Calculated properties

[r2SCAN+rVV10] Cs2 Pd1 Se16 (P-4b2, tetragonal): V/N = 29.6 Å^3/atom
[HSE06, intrinsic part, bands filled at 300 K] Ir4 Li3 Mo2 Os2 Ta1 (P-3m1, trigonal): σSH (HSE06) = 285 ħ/e S/cm, σSH (HSE06, spin ∥ spin current) = 9 ħ/e S/cm
[r2SCAN+rVV10] K2LiTaSe2S2 (Fmm2): V/N = 25.8 Å^3/atom
[r2SCAN] Au7 Rb3 (111) (Cmmm, orthorhombic): work function φ = 3.13 eV
[HSE06] NaLuO2 (R-3m): ε∞ = 3.24, lowest Γ-point optical vibrational wavenumber = 129 cm-1, highest zone-centre vibrational frequency including the LO shift = 562 cm-1
[r2SCAN] Si3 Zr2 (I-4m2, tetragonal): bulk modulus B0 = 136 GPa
[r2SCAN+rVV10] Cl3 Cs1 Ge1 (Cmc21, orthorhombic): magnetic moment = 0.00 μB per atom
[r2SCAN] Br4 H4 Li1 N1 Zn1 (Pna21, orthorhombic): modulus of rigidity = 4 GPa, tensile modulus = 10 GPa
[r2SCAN] N3 O1 Zr3 (I-43m, cubic): magnetic moment = 0.00 μB per atom
[r2SCAN+rVV10] Fe4 Si1 Ta2 Zn1 (P4/mmm, tetragonal): bulk modulus B0 = 260 GPa
[HSE06] spinel MnSc2S4: calculated band gap Eg = 2.36 eV
[r2SCAN] C5 Ti1 V4 (R-3m, rhombohedral): calculated band gap Eg = 0.00 eV